Calculated properties

Formula & Symmetry & System & Theory & Remark & Maximum zone-center phonon frequency (no LO-TO splitting) [1/cm] \\
\hline
Fe2P-type Pd2Ge & - & (0001) plane strained biaxially by +2% & SevenNet-l3i5 (machine-learned potential) & without LO-TO splitting & 204 \\
trigonal Pd2Tl3 & P-3m1, trigonal & - & r2SCAN & without LO-TO splitting & 142 \\